Computed values

Compound	System	Functional	Remark	Result
BCl2OCH3 + CH3OH → BCl(OCH3)2 + HCl (gas-phase protonolysis)	-	transition-state theory with Eckart tunneling on CCSD(T)//ωB97X-D3(BJ)	the same calculation in ωB97M-V missed its lab check on rates	log10 of the high-pressure-limit rate constant (cm³ molecule⁻¹ s⁻¹) at 100 °C -18.6; log10 of the high-pressure-limit rate constant (cm³ molecule⁻¹ s⁻¹) at 200 °C -17.8; log10 of the high-pressure-limit rate constant (cm³ molecule⁻¹ s⁻¹) at 300 °C -17.2; log10 of the high-pressure-limit rate constant (cm³ molecule⁻¹ s⁻¹) at 400 °C -16.8
antipolar Pbca-ZrO2 with 18.8% of the host cations replaced by thulium and 4.69% of the oxygen sites left vacant to compensate	fully relaxed, single Zr26Tm6O61 SQS	r²SCAN+rVV10	a more distorted form of the stress-free antipolar phase is lower	effective coordination number (ECN) of Tm 6.5; average length of bonds to Tm 2.257 angstrom; effective coordination number (ECN) of Zr 6.6; average length of bonds to Zr 2.143 angstrom; effective coordination number (ECN) of O 3.4; average length of bonds to O 2.159 angstrom
perovskite BaTiO3 with 1 Bi for Ba and 1 K for Ba in 8 formula units	lowest arrangement found, stress-free, space group Cm, pseudocubic axes a ≤ b ≤ c	DFT (PBEsol)	the same calculation in r2SCAN+rVV10 missed its lab check; functionals give different space groups; the cell is polar, so this may be a frozen ferroelectric's response	wavenumber of the soft transverse optical phonon polarised along a 46 cm-1; soft-mode frequency along the b axis 46 cm-1; soft-mode frequency ω_s in the c direction 148 cm-1; ratio of the soft-mode dielectric strength to the ionic permittivity along a 0.41; b-axis soft-mode contribution normalized to the b-axis ionic dielectric constant 0.41; soft-mode share of the c-axis lattice permittivity 0.11
hexagonal gallium nitride	Fe incorporated on the Ga sublattice adjacent to Si incorporated on the Ga sublattice, lowest-energy configuration for each charge state	HSE06 hybrid DFT	not checked against measurements	hydrostatic strain-induced shift in formation energy for charge state q = 0 at ΔV/V = -1.5% -54 meV; hydrostatic strain-induced shift in formation energy for charge state q = 0 at ΔV/V = +1.5% 50 meV; formation enthalpy change of the defect in charge state 0 with -2% equibiaxial strain in the (001) plane -100 meV; formation enthalpy change of the defect in charge state 0 with +2% equibiaxial strain in the (001) plane 65 meV; ΔE_form (-1% strain, uniaxial stress ∥ [100], q = 0, most stable orientation) -28 meV; ΔE_form (+1% strain, uniaxial stress ∥ [100], q = 0, most stable orientation) -4 meV